Calculations on BF3* → BF2* + F* on W(110) with harmonic transition-state theory on RPBE//rev-vdW-DF2 yield a lg(k_fwd/s⁻¹) at 200 °C of 10.4, a lg(k_fwd/s⁻¹) at 300 °C of 10.9, a lg(k_fwd/s⁻¹) at 400 °C of 11.2, a 300 °C reverse rate constant per site at unit coverages, log10(k/s⁻¹) of 10.6 and a log₁₀ of the surface reaction probability per collision from the gas phase at 300 °C of -6.2.